Calculated properties

B3LYP-D4/C-PCM gives the first intermediate in the aqueous cleavage of the Ge-Ge bond of GeH3-GeH3 (a cluster model of germanium) by F⁻ with NH4⁺ (3 further explicit waters, etchant at 1 mol/L, its parts already together, direct path with no adduct; at this point: with the bond broken and a new group on the center) an internuclear distance of the scissile Ge–Ge bond to the leaving group of 3.556 angstrom, a Ge-F bond length (entering group) of 1.868 angstrom and a ∠(new ligand–central atom–leaving group) of 161 degrees.
B3LYP-D4/C-PCM gives the first intermediate in the aqueous cleavage of the Ge-Ge bond of GeH2(OH)-GeH3 (a cluster model of germanium) by water (helped by NH3) (3 further explicit waters, etchant at 1 mol/L, associative path; at this point: adduct) an internuclear distance of the scissile Ge–Ge bond to the leaving group of 2.438 angstrom.
B3LYP-D4/C-PCM gives the intermediate in the aqueous cleavage of the Ge-Ge bond of Ge(OH)F2-GeH3 (a cluster model of germanium) by HF (3 further explicit waters, etchant at 1 mol/L, associative path; at this point: adduct) an internuclear distance of the scissile Ge–Ge bond to the leaving group of 2.437 angstrom.
B3LYP-D4/C-PCM gives the first transition state in the aqueous cleavage of the Ge-Ge bond of Ge(GeH3)3-GeH3 (a cluster model of germanium) by water (helped by H3PO4) (3 further explicit waters, etchant at 1 mol/L, direct path with no adduct; at this point: Ge-O forms and Ge-Ge breaks) an internuclear distance of the scissile Ge–Ge bond to the leaving group of 3.479 angstrom, a magnitude of the imaginary wavenumber of 103 cm⁻¹, a length of the forming Ge–O bond of 1.992 angstrom and a ∠(forming bond, bond to LG) of 164 degrees.